Calculations on Hf9Ir3AlSi [P63/mmc] with r2SCAN yield a magnetic moment per atom of 0.0 μB/atom.